Computed values

1. InAlAsSb (P3m1, no. 156), (11-20) face, 13.0 Å film: DFT-PBEsol ionization potential 4.9 eV
2. Lu2PBi (R-3m, no. 166), (11-20) face, 8.0 Å film: DFT-PBEsol surface energy 1.2 J/m^2
3. GeSi5N8 (Pm, no. 6), point defect Ge(Si)[0] (site 2 of 5), 28-atom cell: DFT-PBE average outward breathing displacement of the defect's nearest neighbours 0.083 Å, largest displacement of a host atom 0.095 Å
4. MgPbI4 (P-3m1, no. 164), point defect v(Pb)[0], 24-atom cell: PBE+D3 (remark: doubtful) total magnetic moment per cell 0.148 μB, maximum atom-resolved spin moment 0.013 μB
5. Al2CS (R-3m, no. 166), (11-20) face, 8.0 Å film: rev-vdW-DF2 surface energy 1.8 J/m^2
6. ZrTiPt2Te8 (P2/m, no. 10), point defect Bi(Te) (site 2 of 4), 12.5% Bi: rSCAN average DOS within approximately ±0.4 eV of the Fermi level 0.454 states/eV per atom
7. cotunnite-type CaH2 (Pnma), (010) surface, 8.9 Å film: DFT-PBE surface energy 0.6 J/m^2
8. MgZn3O4 (P3m1), neutral Zn interstitial, 32-atom cell, from the pure elements: r²SCAN+D4 formation enthalpy 4.2 eV
9. CuPt-type InGaAs2: DFT-PBE enthalpy of formation -0.3 eV per atom
10. MgCd2ZnTeS3 (P1): DFT-PBEsol mean bond length at the S site for 4-fold coordination 2.474 Å
11. MgCdZn2O4 (Pm, no. 6), point defect Cu(Zn) (site 1 of 2), 12.5% Cu: revPBE+D3(BJ) total magnetic moment per cell 1 μB, maximum atom-resolved spin moment 0.797 μB
12. indium bismuthide (P4/nmm, no. 129), (001) face, 19.6 Å film: DFT (LDA) (remark: doubtful) average DOS within approximately ±0.2 eV of the Fermi level 0.350 states/eV per atom